{"compound": "BeCN2", "space_group": "P2_1/c", "method": "Slack's formula on r2SCAN's elastic constants", "lattice thermal conductivity estimated with the Slack equation at 300 K [W/m·K]": 15.7}
{"compound": "Al4Ir5Mn3", "space_group": "P4mm", "method": "r2SCAN", "maximum local magnetic moment [μ_B]": 3.73, "μ_0M_s [T]": 0.00, "spin polarization ratio at the Fermi energy (absolute value) [%]": 0.00, "energy of the lowest non-ferromagnetic order relative to the ferromagnetic state [meV per magnetic atom]": -110.3}